Ni at the Σ7 (111) twist grain boundary in fcc Cu, substituting on the most open Cu site, one solute atom per 1.16 nm²
functional: r²SCAN
remark: this method missed its lab check
solute segregation energy, referenced to a substitutional site in bulk Cu (negative values favour segregation): 0.11 eV